DFT results

Task: estimate the r2SCAN+rVV10 result for LiCeNH2 in Cmcm, orthorhombic.
Answer: volumetric mass density 4.41 g/cm³, decomposition energy (negative if stable) 77 meV/atom and cohesive energy (E_coh) 3.94 eV/atom

Q: What does DFT-r2SCAN give for cubic NaWO3?
A: The volumetric mass density is 7.27 g/cm³, the decomposition energy (negative if stable) is 4 meV/atom, the cohesive energy (E_coh) is 5.80 eV/atom and the electronic density of states at the Fermi level N(E_F) is 0.19 per eV per atom.

Task: estimate the DFT-r2SCAN result for Bi2ZnTiO6 in R3, rhombohedral.
Answer: volumetric mass density 8.15 g/cm³, decomposition energy (negative if stable) 31 meV/atom and cohesive energy (E_coh) 4.74 eV/atom

Q: What does DFT-PBE give for BiVO4 in Cmcm, orthorhombic?
A: The volumetric mass density is 5.36 g/cm³, the decomposition energy (negative if stable) is 29 meV/atom and the cohesive energy (E_coh) is 5.35 eV/atom.
As measured, BiVO4 (pucherite, Pbcn) has a density of 6.57 g/cm³.